Simulation summary

orthorhombic HfRh4Zn2 (Cmmm, no. 65) was studied in r2SCAN, where its formation energy from the elements equals -0.57 eV per atom.

Within r2SCAN, AuInSe2 (R-3m) is found to have a formation energy from the elements of -0.42 eV per atom.